Simulation summary

Calculations on AgPd5Sc6 [Immm] with DFT (r2SCAN) yield an elastic modulus c44 of 43.1 GPa, an elastic modulus c55 of 29.9 GPa and an elastic modulus c66 of 42.7 GPa. With DFT (r2SCAN), we obtain for Cu2Pu [Imma] an elastic modulus c44 of 32.8 GPa, an elastic modulus c55 of 31.2 GPa and an elastic modulus c66 of 22.4 GPa. With DFT (r2SCAN), we obtain for Ti2PdPtCu2Ga2 [P-4m2] an elastic modulus c11 of 255 GPa, an elastic modulus c12 of 84.5 GPa, an elastic modulus c13 of 170 GPa, an elastic modulus c33 of 171 GPa, an elastic modulus c44 of 85.1 GPa and an elastic modulus c66 of 0.6 GPa. With DFT (r2SCAN), we obtain for ScY3P4 [Cmmm] an elastic modulus c11 of 174 GPa, an elastic modulus c12 of 33.1 GPa, an elastic modulus c13 of 68.7 GPa, an elastic modulus c22 of 210 GPa, an elastic modulus c23 of 33.3 GPa and an elastic modulus c33 of 174 GPa. Calculations on Ag3OF [C2/m] with DFT (r2SCAN) yield an elastic modulus c46 of 3.2 GPa. With r2SCAN+rVV10, we obtain for C22H18CoN2O10 [P-1] an elastic modulus c45 of 2.0 GPa, an elastic modulus c46 of 9.6 GPa and an elastic modulus c56 of 1.1 GPa. With DFT (r2SCAN), we obtain for Li4Ba3Sn8 [C2/m] an elastic modulus c46 of -4.1 GPa. With r2SCAN+rVV10, we obtain for SnY2Te [R-3m] an elastic modulus c11 of 99.5 GPa, an elastic modulus c12 of 32.5 GPa, an elastic modulus c13 of 41.8 GPa, an elastic modulus c33 of 91.4 GPa, an elastic modulus c44 of 49.7 GPa and an elastic modulus c14 of 17.7 GPa.